{"formula": "MgCuAl2", "sg": "Cmcm", "case": "neutral H interstitial, 32-atom cell", "xc": "DFT (PBEsol)", "density of states N(E) averaged over approximately EF ± 0.4 eV [states/eV per atom]": 0.261}
{"formula": "ordered GaTe0.5S0.5", "case": "2D form", "xc": "SCAN", "remark": "doubtful", "ionization potential (IP) [eV]": 4.9}
{"formula": "Ru2Pt (110) surface", "sg": "C2/m", "case": "t_film = 7.8 Å", "xc": "r2SCAN meta-GGA", "density of states N(E) averaged over approximately EF ± 0.2 eV [states/eV per atom]": 1.370}
{"formula": "CaZn2Pd3", "sg": "P6/mmm", "xc": "PET-OMat-S (machine-learned potential)", "bulk elastic modulus [GPa]": 94}